Computed values

Task: estimate the optB88-vdW//rev-vdW-DF2 result for the reaction IrCp(CO)2(g) + 5/12 O2(g) → Ir(s) + 5/6 CpH(g) + 17/6 CO(g) (remark: this method missed its lab check, putting depositions too far uphill).
Answer: electronic reaction energy 0.32 eV, reaction free energy with each gas at 1 bar (200 °C) -1.44 eV, reaction free energy with each gas at 1 bar (300 °C) -1.77 eV and reaction free energy with each gas at 1 bar (400 °C) -2.09 eV

Q: What does optB88-vdW//rev-vdW-DF2 give for the reaction Mo(N(CH3)2)4(g) + 8 HCOOH(g) → Mo(s) + 16 CO(g) + 20 H2(g) + 2 N2(g) (remark: this method missed its lab check, putting depositions too far uphill)?
A: The electronic reaction energy is 21.12 eV, the reaction free energy with each gas at 1 bar (200 °C) is -2.46 eV, the reaction free energy with each gas at 1 bar (300 °C) is -6.35 eV and the reaction free energy with each gas at 1 bar (400 °C) is -10.27 eV.

Q: What does r2SCAN+rVV10//rev-vdW-DF2 give for the reaction Ru(EtCp)2(g) + 28 N2O(g) → Ru(s) + 14 CO2(g) + 9 H2(g) + 28 N2(g) (remark: this method missed its lab check, putting depositions too far uphill)?
A: The electronic reaction energy is -64.43 eV, the reaction free energy with each gas at 1 bar (200 °C) is -82.02 eV, the reaction free energy with each gas at 1 bar (300 °C) is -85.09 eV and the reaction free energy with each gas at 1 bar (400 °C) is -88.23 eV.

Task: estimate the RPBE//rev-vdW-DF2 result for the reaction 1/2 [RhCl(PF3)2]2(g) → Rh(s) + 2 PF3(g) + Cl(g) (remark: this method missed its lab check, putting depositions too far uphill).
Answer: electronic reaction energy 3.11 eV, reaction free energy with each gas at 1 bar (200 °C) 1.22 eV, reaction free energy with each gas at 1 bar (300 °C) 0.86 eV and reaction free energy with each gas at 1 bar (400 °C) 0.50 eV